Computed values

Within DFT (r2SCAN), orthorhombic TaMoIrRh (Pmmm) is found to have a calculated band gap of 0.00 eV.
rhombohedral ZnGeP2 (R3m) was studied in DFT (LDA), where its density of states within about 0.4 eV of the Fermi level equals 0.152 states/eV per atom.